| compound | symmetry | functional | result |
|---|---|---|---|
| Ca4SiSb | P4/mmm | r2SCAN meta-GGA | interband part of Im ε(ω) at a photon energy of 3 eV 10; interband part of Im ε(ω) at a photon energy of 5 eV 7.7 |
| Sc6GeTe3S2 | C2/m | r2SCAN meta-GGA | interband part of Im ε(ω) at a photon energy of 3 eV 7.7; interband part of Im ε(ω) at a photon energy of 5 eV 7.3 |
| Ca3IrSi3 | Cmcm | r2SCAN meta-GGA | interband part of Im ε(ω) at a photon energy of 3 eV 9.0; interband part of Im ε(ω) at a photon energy of 5 eV 8.2 |
| Zr4CoRu3 | P4/mmm | r2SCAN meta-GGA | interband part of Im ε(ω) at a photon energy of 3 eV 20; interband part of Im ε(ω) at a photon energy of 5 eV 13 |
| Ba2SrAu6 | P6/mmm | r2SCAN meta-GGA | interband part of Im ε(ω) at a photon energy of 0.5 eV 33; interband part of Im ε(ω) at a photon energy of 0.75 eV 17; interband part of Im ε(ω) at a photon energy of 1 eV 6.4; interband part of Im ε(ω) at a photon energy of 1.25 eV 5.9; interband part of Im ε(ω) at a photon energy of 1.5 eV 8.9; interband part of Im ε(ω) at a photon energy of 2 eV 14 |
| Y6RhPt5 | Immm | r2SCAN meta-GGA | interband part of Im ε(ω) at a photon energy of 0.5 eV 18; interband part of Im ε(ω) at a photon energy of 0.75 eV 7.7; interband part of Im ε(ω) at a photon energy of 1 eV 6.3; interband part of Im ε(ω) at a photon energy of 1.25 eV 11; interband part of Im ε(ω) at a photon energy of 1.5 eV 13; interband part of Im ε(ω) at a photon energy of 2 eV 9.0 |
| RhZnAl3 | P21/c | r2SCAN meta-GGA | interband part of Im ε(ω) at a photon energy of 0.5 eV 9.9; interband part of Im ε(ω) at a photon energy of 0.75 eV 24; interband part of Im ε(ω) at a photon energy of 1 eV 28; interband part of Im ε(ω) at a photon energy of 1.25 eV 29; interband part of Im ε(ω) at a photon energy of 1.5 eV 24; interband part of Im ε(ω) at a photon energy of 2 eV 27 |
| Nb4InSnC2 | P-6m2 | r2SCAN meta-GGA | interband part of Im ε(ω) at a photon energy of 3 eV 17; interband part of Im ε(ω) at a photon energy of 5 eV 14 |
| Hf4CN | Imma | r2SCAN meta-GGA | interband part of Im ε(ω) at a photon energy of 0.5 eV 50; interband part of Im ε(ω) at a photon energy of 0.75 eV 50; interband part of Im ε(ω) at a photon energy of 1 eV 33; interband part of Im ε(ω) at a photon energy of 1.25 eV 24; interband part of Im ε(ω) at a photon energy of 1.5 eV 19; interband part of Im ε(ω) at a photon energy of 2 eV 16 |
| Hf3PdAl3Ge2 | P-62m | r2SCAN meta-GGA | interband part of Im ε(ω) at a photon energy of 0.5 eV 79; interband part of Im ε(ω) at a photon energy of 0.75 eV 41; interband part of Im ε(ω) at a photon energy of 1 eV 35; interband part of Im ε(ω) at a photon energy of 1.25 eV 29; interband part of Im ε(ω) at a photon energy of 1.5 eV 22; interband part of Im ε(ω) at a photon energy of 2 eV 23 |
| Nb3Co5 | Cmmm | r2SCAN meta-GGA | interband part of Im ε(ω) at a photon energy of 3 eV 27; interband part of Im ε(ω) at a photon energy of 5 eV 11 |
| Y2PdGa | P21/m | r2SCAN meta-GGA | interband part of Im ε(ω) at a photon energy of 3 eV 5.8; interband part of Im ε(ω) at a photon energy of 5 eV 7.3 |
| BaCuZnP2 | C2/m | r2SCAN meta-GGA | interband part of Im ε(ω) at a photon energy of 3 eV 9.0; interband part of Im ε(ω) at a photon energy of 5 eV 10 |
| ZnAl5 | Cm | r2SCAN meta-GGA | interband part of Im ε(ω) at a photon energy of 0.5 eV 150; interband part of Im ε(ω) at a photon energy of 0.75 eV 88; interband part of Im ε(ω) at a photon energy of 1 eV 96; interband part of Im ε(ω) at a photon energy of 1.25 eV 62; interband part of Im ε(ω) at a photon energy of 1.5 eV 37; interband part of Im ε(ω) at a photon energy of 2 eV 14 |
| YRhGe | Pnma | r2SCAN meta-GGA | interband part of Im ε(ω) at a photon energy of 3 eV 12; interband part of Im ε(ω) at a photon energy of 5 eV 8.3 |
| Pd5AgAu6 | Cmmm | r2SCAN meta-GGA | interband part of Im ε(ω) at a photon energy of 3 eV 12; interband part of Im ε(ω) at a photon energy of 5 eV 5.0 |
| TbOsB4 | Pbam | r2SCAN meta-GGA | interband part of Im ε(ω) at a photon energy of 0.5 eV 34; interband part of Im ε(ω) at a photon energy of 0.75 eV 22; interband part of Im ε(ω) at a photon energy of 1 eV 18; interband part of Im ε(ω) at a photon energy of 1.25 eV 17; interband part of Im ε(ω) at a photon energy of 1.5 eV 14; interband part of Im ε(ω) at a photon energy of 2 eV 12 |
| Ba2ZrO3 | Immm | r2SCAN meta-GGA | interband part of Im ε(ω) at a photon energy of 0.5 eV 14; interband part of Im ε(ω) at a photon energy of 0.75 eV 9.8; interband part of Im ε(ω) at a photon energy of 1 eV 6.9; interband part of Im ε(ω) at a photon energy of 1.25 eV 5.2; interband part of Im ε(ω) at a photon energy of 1.5 eV 4.7; interband part of Im ε(ω) at a photon energy of 2 eV 3.1 |
| La2NiRu | P21/m | r2SCAN meta-GGA | interband part of Im ε(ω) at a photon energy of 3 eV 17; interband part of Im ε(ω) at a photon energy of 5 eV 6.5 |
| Ni6Ge2P | P-62m | r2SCAN meta-GGA | interband part of Im ε(ω) at a photon energy of 3 eV 11; interband part of Im ε(ω) at a photon energy of 5 eV 8.0 |
| Ba2Au3Ga | Pmm2 | r2SCAN meta-GGA | interband part of Im ε(ω) at a photon energy of 3 eV 5.0; interband part of Im ε(ω) at a photon energy of 5 eV 6.5 |
| Zr2Pt4Zn3 | C2/m | r2SCAN meta-GGA | interband part of Im ε(ω) at a photon energy of 0.5 eV 49; interband part of Im ε(ω) at a photon energy of 0.75 eV 40; interband part of Im ε(ω) at a photon energy of 1 eV 32; interband part of Im ε(ω) at a photon energy of 1.25 eV 27; interband part of Im ε(ω) at a photon energy of 1.5 eV 27; interband part of Im ε(ω) at a photon energy of 2 eV 23 |
| Ca2PdPtZn | Imm2 | r2SCAN meta-GGA | interband part of Im ε(ω) at a photon energy of 3 eV 8.2; interband part of Im ε(ω) at a photon energy of 5 eV 5.1 |
| anti-Th3P4-type Pr4As3 | - | r²SCAN+rVV10 | interband part of Im ε(ω) at a photon energy of 0.5 eV 61; interband part of Im ε(ω) at a photon energy of 0.75 eV 15; interband part of Im ε(ω) at a photon energy of 1 eV 11; interband part of Im ε(ω) at a photon energy of 1.25 eV 16; interband part of Im ε(ω) at a photon energy of 1.5 eV 15; interband part of Im ε(ω) at a photon energy of 2 eV 10 |